DFT results

| compound | case | method | remark | result |
|---|---|---|---|---|
| wurtzite GaN with Li on 8.33% of the cation sites and P on 8.33% of the cation sites | stress-free, one quasi-random Ga40Li4P4N48 cell, uniform polarization reversal through the layered hexagonal structure | r2SCAN+rVV10 | - | average anion displacement during polarization switching, measured against the cations 1.257 Å; average effective charge carried by an anion during switching -3.01 e |
| clean Ir(111) | ordered monolayer of the phosphonic acid C7H9O3P (R-PO(OH)2 → RPO3H* + ½ H2, R = benzyl), packing density 3.93 molecules/nm², 2 per supercell | r2SCAN+rVV10 on rev-vdW-DF2 geometries | this kind of calculation missed its lab check; such changes were mostly too negative | WF shift vs. uncoated substrate -2.24 eV |